First-principles data

r2SCAN with HSE06's shift predicts that non-crystalline AlZrHfON (14.6 at.% Al, 13.9 at.% Zr, 10 at.% Hf, 44.9 at.% O and 16.6 at.% N) (remark: a learned potential made the glass) has a calculated Tauc gap of 3.833 eV and a refractive index at 633 nm of 2.215.
r2SCAN with HSE06's shift predicts that non-crystalline SiZrON (33.9 at.% Si, 7.4 at.% Zr, 10.6 at.% O and 48.1 at.% N) (remark: a learned potential made the glass) has a calculated Tauc gap of 3.575 eV and a refractive index at 633 nm of 2.104.
r2SCAN with HSE06's shift predicts that non-crystalline Te-Se-Ge (21 at.% Se and 16 at.% Ge, balance Te) (remark: a learned potential made the glass; this method failed a lab check: Tauc gap, between like materials) has a calculated Tauc gap of 0.747 eV.
r2SCAN with HSE06's shift predicts that non-crystalline aluminum hafnium oxide (Hf/(Al+Hf) = 0.43) (remark: a learned potential made the glass) has a calculated Tauc gap of 5.769 eV and a refractive index at 633 nm of 1.894.
r2SCAN with HSE06's shift predicts that non-crystalline zirconium lanthanum yttrium oxide (La/(Zr+La+Y) = 0.34, Y/(Zr+La+Y) = 0.1) (remark: a learned potential made the glass) has a calculated Tauc gap of 5.311 eV and a refractive index at 633 nm of 2.103.
r2SCAN with HSE06's shift gives non-crystalline lanthanum germanium hafnium oxide (Ge/(La+Ge+Hf) = 0.24, Hf/(La+Ge+Hf) = 0.18) (remark: a learned potential made the glass) a calculated Tauc gap of 5.418 eV and a refractive index at 633 nm of 1.999.
r2SCAN with HSE06's shift predicts that non-crystalline Ti-Si-O (cation ratio Ti:Si = 83:17) (remark: a learned potential made the glass) has a calculated Tauc gap of 4.103 eV and a refractive index at 633 nm of 2.222.
r2SCAN with HSE06's shift predicts that non-crystalline S-Te-Ge-Se (11 at.% Te, 10 at.% Ge and 5 at.% Se, balance S) (remark: a learned potential made the glass; this method failed a lab check: Tauc gap, between like materials) has a calculated Tauc gap of 1.707 eV.
r2SCAN with HSE06's shift predicts that amorphous Sr36Hf35Al29 oxide (remark: a learned potential made the glass) has a calculated Tauc gap of 5.502 eV and a refractive index at 633 nm of 1.823.
r2SCAN with HSE06's shift predicts that non-crystalline Se-Ge-Sn (19 at.% Ge and 5 at.% Sn, balance Se) (remark: a learned potential made the glass; this method failed a lab check: Tauc gap, between like materials) has a calculated Tauc gap of 1.663 eV.
r2SCAN with HSE06's shift gives non-crystalline Te-Sb-As (31 at.% Sb and 5 at.% As, balance Te) (remark: a learned potential made the glass; this method failed a lab check: Tauc gap, between like materials) a calculated Tauc gap of 0.545 eV.
r2SCAN with HSE06's shift predicts that non-crystalline SiYBON (21.6 at.% Si, 16.7 at.% Y, 3.3 at.% B, 28.6 at.% O and 29.8 at.% N) (remark: a learned potential made the glass) has a calculated Tauc gap of 4.272 eV and a refractive index at 633 nm of 1.990.
r2SCAN with HSE06's shift gives non-crystalline Ge$_{3}$Te$_{7}$ (remark: a learned potential made the glass; this method failed a lab check: Tauc gap, between like materials) a calculated Tauc gap of 0.578 eV.
r2SCAN with HSE06's shift gives non-crystalline silicon lithium oxide (Si$_{0.9}$Li$_{0.1}$O$_{1.85}$) (remark: a learned potential made the glass) a calculated Tauc gap of 7.776 eV and a refractive index at 633 nm of 1.479.
r2SCAN with HSE06's shift gives non-crystalline zirconium hafnium lanthanum oxide (Hf/(Zr+Hf+La) = 0.31, La/(Zr+Hf+La) = 0.3) (remark: a learned potential made the glass) a calculated Tauc gap of 5.209 eV and a refractive index at 633 nm of 2.144.
r2SCAN with HSE06's shift gives amorphous Si87Ca13 oxynitride with 62% N (remark: a learned potential made the glass) a calculated Tauc gap of 5.144 eV and a refractive index at 633 nm of 1.861.
r2SCAN with HSE06's shift predicts that non-crystalline zirconium titanium lanthanum hafnium oxide (Ti/(Zr+Ti+La+Hf) = 0.2, La/(Zr+Ti+La+Hf) = 0.12, Hf/(Zr+Ti+La+Hf) = 0.07) (remark: a learned potential made the glass) has a calculated Tauc gap of 4.503 eV and a refractive index at 633 nm of 2.186.
r2SCAN with HSE06's shift gives amorphous Si67Sr20Al13 oxide (remark: a learned potential made the glass) a calculated Tauc gap of 6.566 eV and a refractive index at 633 nm of 1.551.
r2SCAN with HSE06's shift gives amorphous Si11Ge5Se61Te23 (remark: a learned potential made the glass; this method failed a lab check: Tauc gap, between like materials) a calculated Tauc gap of 1.241 eV.
r2SCAN with HSE06's shift gives non-crystalline niobium lanthanum oxide (La/(Nb+La) = 0.37) (remark: a learned potential made the glass) a calculated Tauc gap of 4.434 eV and a refractive index at 633 nm of 2.133.
r2SCAN with HSE06's shift gives non-crystalline tantalum titanium oxide (Ti/(Ta+Ti) = 0.49) (remark: a learned potential made the glass) a calculated Tauc gap of 4.187 eV and a refractive index at 633 nm of 2.244.
r2SCAN with HSE06's shift predicts that amorphous Si51B34Y15 oxynitride with 51% N (remark: a learned potential made the glass) has a calculated Tauc gap of 4.723 eV and a refractive index at 633 nm of 1.844.
r2SCAN with HSE06's shift gives non-crystalline tin aluminum silicon indium oxide (Al/(Sn+Al+Si+In) = 0.27, Si/(Sn+Al+Si+In) = 0.23, In/(Sn+Al+Si+In) = 0.21) (remark: a learned potential made the glass) a calculated Tauc gap of 3.317 eV and a refractive index at 633 nm of 1.833.
r2SCAN with HSE06's shift predicts that non-crystalline hafnium zirconium magnesium oxide (Zr/(Hf+Zr+Mg) = 0.36, Mg/(Hf+Zr+Mg) = 0.14) (remark: a learned potential made the glass) has a calculated Tauc gap of 5.363 eV and a refractive index at 633 nm of 2.083.